First-principles data

| compound | symmetry | case | theory | remark | surface energy [J/m2] | measured |
|---|---|---|---|---|---|---|
| β-RuP4 | P-1 | (001) surface, 11.7 Å film | rev-vdW-DF2 | doubtful: it includes the strain energy of another functional's geometry | 1.74 | - |
| α-quartz silicon dioxide | P3<sub>2</sub>21 | (0001) surface, thickness t = 7.3 Å | DFT-LDA | doubtful: it includes the strain energy of another functional's geometry | 2.50 | SiO2 (quartz, P3121): mean surface energy = 0.78 J/m² (powder) |
| LiCuH<sub>2</sub> | I-42d | (110) surface, thickness t = 4.5 Å | PBE+D3(BJ) | doubtful: it includes the strain energy of another functional's geometry | 0.94 | - |
| zinc-blende gallium antimonide | - | (110) surface, thickness t = 17.3 Å | PBE+D3(BJ) | doubtful: it includes the strain energy of another functional's geometry | 0.68 | - |
| lanthanum monoxide | Fm-3m | (110) surface, thickness t = 5.4 Å | PBE+D3 | doubtful: it includes the strain energy of another functional's geometry | 1.64 | - |
| InGaSbAs | R3m | (11-20) surface, 4.3 Å film | SevenNet-0 (machine-learned potential) | - | 0.32 | - |
| PbSnSSe | R3m | (11-20) surface, thickness t = 8.4 Å | vdW-DF-cx | doubtful: it includes the strain energy of another functional's geometry | 0.45 | - |
| V4GaS8 | F-43m | (001) surface, 9.8 Å film | DFT (PBEsol) | doubtful: it includes the strain energy of another functional's geometry | 0.48 | - |
| body-centered cubic gold | - | (111) surface, thickness t = 17.8 Å | PET-OMat-S (machine-learned potential) | - | 0.91 | Au (fcc, Fm-3m): mean surface energy = 1.4 J/m² |
| ZrPtSi | Pnma | (001) surface, 3.8 Å film | MACE-MPA-0+D3(BJ) (machine-learned potential) | - | 2.71 | - |
| ZrNbCN | R3m | (11-20) surface, thickness t = 9.6 Å | DFT (PBEsol) | - | 2.95 | - |
| gamma-CuTi-type TiAg | - | (110) surface, thickness t = 4.1 Å | WC | doubtful: it includes the strain energy of another functional's geometry | 1.73 | - |
| LaCu<sub>2</sub>Ge<sub>2</sub> | I4/mmm | (100) surface, thickness t = 8.5 Å | DFT (r2SCAN) | doubtful: it includes the strain energy of another functional's geometry | 1.45 | - |
| SnGeO<sub>4</sub> | I4<sub>1</sub>md | (110) surface, thickness t = 7.0 Å | rigid-ion Morse (force field) | - | 1.96 | - |
| HgZrS3 | R-3c | (11-20) surface, 9.9 Å film | MACE-MPA-0 (machine-learned potential) | - | 0.29 | - |
| orthorhombic NiGe | Pnma | (100) surface, 5.3 Å film | DFT (PBEsol) | - | 1.89 | - |
| příbramite (CuSbSe2) | Pnma | (010) surface, 4.0 Å film | DFT (PBE) | - | 0.11 | - |
| barium disulfide | C2/c | (010) surface, thickness t = 9.6 Å | rVV10 | doubtful: it includes the strain energy of another functional's geometry | 0.73 | - |
| wurtzite gallium(III) nitride | P6<sub>3</sub>mc | (10-10) surface, thickness t = 8.4 Å | DFT (r2SCAN) | doubtful: it includes the strain energy of another functional's geometry | 1.78 | - |
| GaAlSb<sub>2</sub> | Cm | (010) surface, thickness t = 5.6 Å | DFT-LDA | doubtful: it includes the strain energy of another functional's geometry | 0.41 | - |
| Ga<sub>2</sub>Al<sub>3</sub>P<sub>5</sub> | Cm | (010) surface, thickness t = 7.7 Å | DFT (PBEsol) | - | 0.93 | - |
| Ti2Pt2GeSi | R3m | (11-20) surface, 6.2 Å film | PET-MAD-S 1.6 (machine-learned potential) | - | 2.10 | - |
| In<sub>5</sub>As<sub>3</sub>Sb<sub>2</sub> | I-4m2 | (100) surface, thickness t = 6.7 Å | DFT-LDA | doubtful: it includes the strain energy of another functional's geometry | 0.61 | - |
| ZrO2 | Pca21 | (100) surface, 5.3 Å film | rigid-ion Morse (force field) | doubtful: a label or description may not fit the structure that was computed | 2.42 | ZrO2 (phase not stated): mean surface energy = 0.6 J/m² |
| hexagonal Laves phase TaCr<sub>2</sub> | - | (10-10) surface, thickness t = 12.6 Å | DFT (r2SCAN) | doubtful: it includes the strain energy of another functional's geometry | 3.50 | - |
| rock-salt tin monoselenide | Fm-3m | (001) surface, thickness t = 9.1 Å | DFT (PBEsol) | doubtful: it includes the strain energy of another functional's geometry | 0.31 | - |
| InAl<sub>4</sub>P<sub>5</sub> | R3m | (11-20) surface, thickness t = 5.9 Å | PBE+D3(BJ) | doubtful: it includes the strain energy of another functional's geometry | 1.12 | - |
| BiYO<sub>2</sub>Te | I4mm | (100) surface, thickness t = 7.8 Å | MACE-MPA-0 (machine-learned potential) | - | 0.64 | - |
| WSiGe | Cmmm | (010) surface, thickness t = 4.0 Å | DFT-LDA | - | 2.18 | - |
| 2H-aluminum nitride | - | (10-10) surface, thickness t = 13.5 Å | DFT (PBEsol) | doubtful: it includes the strain energy of another functional's geometry | 2.29 | - |
| Sn<sub>2</sub>Sb<sub>2</sub>Se<sub>5</sub> | Cm | (010) surface, thickness t = 11.8 Å | PET-MAD-S 1.6 (machine-learned potential) | - | 0.06 | - |
| elemental silver | Fm-3m | (111) surface, thickness t = 7.0 Å | PBE+D3 | doubtful: it includes the strain energy of another functional's geometry | 1.34 | Ag (Fm-3m): mean surface energy = 1.14 J/m² (crystal-vapor) |